When the (10-10) surface of Mg2Pb (P-3m1) (11.7 Å film) is calculated with GGA-PBEsol, the calculated band gap is 0.00 eV.
When the (010) surface of HfTa2NbC4 (C2/m, No. 12) (film thickness 7.9 Å) is calculated with GGA-PBEsol, the calculated band gap is 0.00 eV.
We ran GGA-PBE on the (11-20) surface of CSi7 (P3m1) (9.1 Å film) and found that its calculated band gap is 0.46 eV.
When the (001) surface of Cu2S (dicopper sulfide) (P4_32_12, No. 96) (film thickness 7.8 Å) is calculated with r2SCAN meta-GGA, the calculated band gap is 1.21 eV. Experiment gives bulk Cu2S (γ) a band gap of 1.21 eV (300 K, bulk sample, transmission and reflection).
We ran GGA-PBE on the (010) surface of CoAuSi2 (Pmc2_1, No. 26) (film thickness 6.0 Å) and found that its calculated band gap is 0.00 eV.
When a sheet of InGaSe2 (P63mc) (2 layers) is calculated with LDA+SOC, the calculated band gap is 0.85 eV.
When the (11-20) surface of CdZn2S2Se (P3m1, No. 156) (film thickness 3.9 Å) is calculated with HSE06@PBE, the calculated band gap is 3.45 eV.
We ran r2SCAN meta-GGA on the (010) surface of Pt5NiSi3 (Amm2) (5.6 Å film) and found that its calculated band gap is 0.00 eV.
When a sheet of Sb2Te3 (Pnma) (1 layer) is calculated with HSE06@PBE (remark: doubtful), the calculated band gap is 1.20 eV. Measurements on bulk Sb2Te3 (R-3m) find a band gap of 0.3 eV (300 K).
We ran r2SCAN meta-GGA on the (010) surface of W2MoGeSi5 (Cm) (6.8 Å film) and found that its calculated band gap is 0.00 eV.
When Y3NbO7 (Cmcm, No. 63) is calculated with HSE06@PBE, the calculated band gap is 4.81 eV.
We ran HSE06 hybrid DFT on a sheet of Sn2AsBr (Pmn2_1, No. 31) (1-layer-thick film) and found that its calculated band gap is 0.98 eV.
We ran HSE06 hybrid DFT on RbTlSnF6 (P3m1) and found that its calculated band gap is 6.24 eV.
We ran r2SCAN meta-GGA on the (110) surface of ScAu2In (Fm-3m) (4.7 Å film) and found that its calculated band gap is 0.00 eV.
When Cs4SnGeI12 (R-3m) is calculated with GGA-PBEsol, the calculated band gap is 0.00 eV.
We ran GGA-PBEsol on the (11-20) surface of Hg2SeTe (R3m, No. 160) (film thickness 6.7 Å) and found that its calculated band gap is 0.66 eV.